First-principles data

TaCl5* + H* → TaCl4* + HCl* on Al-terminated Al3Ta(110); harmonic transition-state theory on RPBE//rev-vdW-DF2 (remark: only an estimate, as no saddle converged); log10 of the forward rate constant in s⁻¹ (200 °C, per site at unit coverages) -0.1; log10 of the forward rate constant in s⁻¹ (300 °C, per site at unit coverages) 2.0; log10 of the forward rate constant in s⁻¹ (400 °C, per site at unit coverages) 3.5
zinc-blende CdS [F-43m], Sn on Cd's site; DD-RSH-CAM (remark: a charge may not be stable); emission width at 300 K (hole capture at charge +1) 0.48 eV
gaseous Pd(guan)2, guan: N,N'-diisopropyl-2-dimethylamidoguanidinato; PBE0-D3(BJ); dipole moment 0.63 D; HOMO energy -5.33 eV; calculated HOMO-LUMO gap 4.99 eV; zero-point energy 1525.3 kJ/mol; standard entropy at 298 K 818 J/(mol K); harmonic wavenumber of the strongest infrared band 1548 cm-1
gaseous BiCl, name: bismuth monochloride; ωB97X-D3(BJ); zero-point energy 0.022 eV; harmonic wavenumber 352 cm-1
Al3Sc [Pm-3m], Nb on Sc's site at the antiphase boundary on (111), with a shift of 1/2[1-10]; r²SCAN (VASP); relaxation volume (far from the fault) -7.0 Å³
bare Mo(110), reaction [C6H17N2Si]* + Mo(NtBu)2(NMe2)2 → NMe2* + [C6H17N2Si]Mo(NtBu)2(NMe2)* (Mo(NtBu)2(NMe2)2 = bis(tert-butylimido)bis(dimethylamido)molybdenum) at a full inhibitor layer of bis(dimethylamino)dimethylsilane (bound by SiMe2(NMe2)2 → SiC6H17N2* + ½ H2; 2.0 per nm²), 1.54 nm² cell, gas at 10 Pa; transition-state theory on optB88-vdW//r²SCAN+rVV10 (remark: not checked against measurements; a higher saddle may lie on the way; from a constrained structure, not a true saddle; with estimated vibrations); Arrhenius activation energy of the reaction from the adsorbed state (250 °C) 3.33 eV; log10 of the rate constant of the reaction from the adsorbed state in s⁻¹ (250 °C) -22.6; log10 of the reverse rate constant in s⁻¹ (250 °C) -3.1; log10 of the reaction probability per collision (250 °C) -33.5
H-covered Si(001)-2×1, strained by +3.0% in its plane, reaction H* + H* → H2(g) (recombinative desorption) at the two atoms of one dimer (Si-H and Si-H), 2.51 nm² cell; r²SCAN+rVV10 (remark: not checked against measurements); reaction energy (to the separated products) 2.17 eV; reaction energy (to the adsorbed products, before desorption) 2.14 eV; desorption energy of the gaseous product 0.03 eV
clean, distorted cubic TaN(100) surface, surface Ta atom (bonded to 5 N, and to O of the adsorbate; 0.7 Å below the adsorbate-free surface's top heavy atom; one of 2 alike) beside intact adsorbed Mo(CO)6, coverage 0.65 × 10¹⁴ cm⁻²; r²SCAN ΔSCF on r²SCAN+rVV10 geometries (remark: its lab check passed, but had no case like this; the thin slab distorts; the surface is metastable, as it has a lower form; the slab is probably too thin, so it may be 0.4 eV off; its calibration, in a metal, may not carry over); core-level Ta 4f7/2 binding energy (from the Fermi level, calibrated to one measured line) 24.11 eV